Computed values

Compound; Space group; System; Theory; Remark; Highest phonon wavenumber at q = 0 (without LO–TO splitting) [cm^-1]
AuVS2; R-3m, no. 166; -; r2SCAN; without LO-TO splitting; 480
CdHg4Se3Te2; Imm2, no. 44; under biaxial strain of -0.8% in the (001) plane; SOGGA; without LO-TO splitting; 174
wurtzite-stannite Cu2CdSiSe4; -; +2% strain along the [100] axis, no transverse cell relaxation; r2SCAN; without LO-TO splitting; 402
Rh3Pd3Zn3InGa2; Cmm2, no. 35; pressure: 4 GPa; PBEsol; without LO-TO splitting; 249
WAs2; C2/m, no. 12; under biaxial strain of +1.2% in the (010) plane; r2SCAN; without LO-TO splitting; 277
TaMoRu3Co3; P4mm, no. 99; -; PBEsol; without LO-TO splitting; 243
RbSrCO3F; P-6m2, no. 187; under biaxial strain of +2% in the (10-10) plane; r2SCAN+D3(BJ)-ATM; without LO-TO splitting; 1451
MgY2N; P63/mmc, no. 194; -; PET-OMat-S (machine-learned potential); without LO-TO splitting; 375
Cu3Au2Sn; C2/m, no. 12; under biaxial strain of -2% in the (010) plane; PET-OMAD-S (machine-learned potential); without LO-TO splitting; 186
Heusler Co2MnSb; Fm-3m, no. 225; -; HSE06; without LO-TO splitting; 237
Rh7Ga; Fm-3m, no. 225; +2.4% strain applied along the [001] axis; GFN1-xTB (tight binding); without LO-TO splitting; 250
LaAuO2; R-3m, no. 166; -; PBEsol; without LO-TO splitting; 639
TiNb2Si2C5; P3m1, no. 156; at the lattice parameters of ZrNb2Si2C5; SevenNet-0 (machine-learned potential); without LO-TO splitting; 774
Sc2HfPt2; P-3m1, no. 164; -; PBEsol; without LO-TO splitting; 241
YAlF6; Fm-3m; -; PET-MAD-S 1.6+D3(BJ) (machine-learned potential); without LO-TO splitting; 656
SiSSe; Ima2, no. 46; pressure: 4 GPa; HSE06+D3; without LO-TO splitting; 613
WSi3O8; Immm, no. 71; -; r2SCAN; without LO-TO splitting; 943
ZnAs2; Pna21, no. 33; at the lattice parameters of ZnP2; PET-MAD-S 1.6 (machine-learned potential); without LO-TO splitting; 358
YSc2Al2N5; I4/mmm, no. 139; -; SevenNet-0 (machine-learned potential); without LO-TO splitting; 738
TlKF2; R-3m, no. 166; -; r2SCAN; without LO-TO splitting; 260
CsRbS; R-3m; -; r2SCAN; without LO-TO splitting; 172
GaAl2P3; I-4m2, no. 119; under biaxial strain of -2% in the (001) plane; r2SCAN; without LO-TO splitting; 476
MnPd5P; P4/mmm, no. 123; -; PET-OMat-S (machine-learned potential); without LO-TO splitting; 318
TiAg; P4/mmm, no. 123; -; PBEsol; without LO-TO splitting; 217
MgAlGaSnAs4; I-4; at 3 GPa; HSE06; without LO-TO splitting; 356
Na2CdZrO4; I-4; -; r2SCAN; without LO-TO splitting; 706
ordered TiS1.25Te0.75; P3m1, no. 156; -; r2SCAN+D3(BJ); without LO-TO splitting; 372
Hf5S3Se5Te2; P3m1, no. 156; under biaxial strain of +4.5% in the (0001) plane; r2SCAN+D3(BJ); without LO-TO splitting; 285
Cs2YbCl4; I4/mmm, no. 139; pressure: 1.5 GPa; N12; without LO-TO splitting; 280
Zr2Co; I4/mmm, no. 139; at the lattice parameters of Ti2Co; N12; without LO-TO splitting; 298
KLiO; Cmce; -; r2SCAN+D3(BJ); without LO-TO splitting; 700
Hf2VMoGa2; P-4m2; -; HSE06; without LO-TO splitting; 278